First-principles data

With optB88-vdW, we obtain for ReIrCu2N6 (space group R-3) (at 4 GPa) a calculated bandgap of 0.00 eV.